First-principles data

Q: What does MS-B86bl give for a neutral Au-on-Ca antisite (Au_Ca) (next to 2 Au and 14 Zn) in Ca3Au2Zn9 [C2/m, #12] (28-atom cell, chemical potentials of the pure elements) (remark: doubtful: it includes the strain energy of another functional's geometry)?
A: The defect formation energy is 1.45 eV.

Q: What does LDA give for neutral interstitial O (O_i) in BaYCuNiO5 [P4mm, #99] (36-atom cell, chemical potentials of the pure elements) (remark: doubtful: it includes the strain energy of another functional's geometry)?
A: The defect formation energy is -1.02 eV.